Simulation summary

a mean-field microkinetic model on rev-vdW-DF2 (worse than guessing on published processes) run on thermal ALD of CoSi2 on Si-terminated CoSi2(111) from CoCp(CO)2, then SiH2I2, doses: 10 Pa for 2 s then 100 Pa for 10 s, with 5 s purges (remark: this model missed its lab check; growth from the precursor alone may be false; the model has no sink for the precursor's carbon, so any that stays limits growth; some by-products' volatility is assumed; no growth of CoSi2, with solid C favoured; that may be false, as this functional puts deposition too far uphill) finished: net areal density of Co atoms added per cycle at 100 °C = 0.00 atoms/nm², net areal density of Si atoms added per cycle at 100 °C = 0.00 atoms/nm², net areal density of Co atoms added per cycle at 400 °C = 0.055 atoms/nm², net areal density of Si atoms added per cycle at 400 °C = 0.11 atoms/nm²